DFT results

Task: estimate the r2SCAN meta-GGA result for the Cu2 In2 Sb1(100) surface (space group C2/m) (8.6 Å thick film).
Answer: WF 4.1 eV

Q: What does r2SCAN meta-GGA give for the Ni1 Ti2(001) surface (space group I4/mmm) (14.4 Å thick film)?
A: The WF is 3.9 eV.

Task: estimate the r2SCAN meta-GGA result for the Cu2 Ni5 Ti1(100) surface (space group I4/mmm) (7.2 Å thick film).
Answer: WF 4.6 eV

Q: What does HISS give for the As2 Mn1 Sc6(10-10) surface (space group P-62m) (6.2 Å thick film)?
A: The WF is 2.7 eV.

Task: estimate the vdW-DF2 result for the C1 Ge1(11-20) surface (space group P-6m2) (8.0 Å thick film).
Answer: WF 5.0 eV

Q: What does r2SCAN meta-GGA give for the Co1 Ni3 Pd3(010) surface (space group Imm2) (8.9 Å thick film)?
A: The WF is 4.8 eV.

Task: estimate the GGA-PBEsol result for the (110) surface of Hf2MoIn (space group P4/mmm) (4.8 Å film).
Answer: WF 4.4 eV

Task: estimate the HSE06 hybrid DFT result for the Cu1 Ge2 La2 Ni1(11-20) surface (space group P-6m2) (4.2 Å thick film).
Answer: WF 3.8 eV